Compound; System; Functional; Remark; Result
amorphous In-Zn oxide (In:Zn = 5:1); "O atom (bonded to 2 In and 2 Zn; to 3 In and 1 Zn without the defect; 3.65 Å from the defect) at interstitial H (charge -1; as a hydroxyl; nearest metals In at 2.6 Å, In at 2.7 Å, In at 2.7 Å, In at 3.0 Å and In at 3.1 Å)"; DFT-r2SCAN; "such values missed their lab check; a learned potential made the glass; it may ionize in a larger cell; metals trap two of the electrons, and in HSE06 such forms are almost never as stable as charge +1; includes a lasting rearrangement of the glass"; "quadrupole coupling C_Q of ¹⁷O 1.98 MHz; field-gradient asymmetry η 0.46"
non-crystalline In–Ga–Zn oxide with [In]:[Ga]:[Zn] = 3:2:1; "O atom (bonded to 1 In, 1 Ga and 1 Zn; 2.92 Å from the defect) at interstitial H (charge +1; as a hydroxyl; nearest metals In at 2.6 Å, In at 2.7 Å, In at 2.7 Å, Ga at 2.8 Å and In at 3.0 Å)"; HSE06 on r2SCAN geometries; "such values missed their lab check; a learned potential made the glass"; quadrupole coupling C_Q of ¹⁷O -3.55 MHz
non-crystalline In–Ga–Zn oxide with [In]:[Ga]:[Zn] = 2:1:2; "O atom (bonded to 2 In, 1 Ga and 1 Zn; 2.91 Å from the defect) at interstitial H (charge +1; as a hydroxyl; nearest metals Zn at 2.5 Å, In at 2.6 Å, In at 2.7 Å, Zn at 2.9 Å and In at 3.1 Å)"; LAK on r2SCAN geometries; "such values missed their lab check; a learned potential made the glass"; quadrupole coupling C_Q of ¹⁷O -2.69 MHz
non-crystalline In–Ga–Zn oxide with [In]:[Ga]:[Zn] = 1:2:1; "O atom (bonded to 3 Ga and 1 Zn; 3.10 Å from the defect) at interstitial H (charge +1; as a hydroxyl; nearest metals Ga at 2.4 Å, Ga at 2.5 Å, Zn at 2.9 Å, In at 3.1 Å and Ga at 3.2 Å)"; HSE06 on r2SCAN geometries; "such values missed their lab check; a learned potential made the glass"; quadrupole coupling C_Q of ¹⁷O -2.43 MHz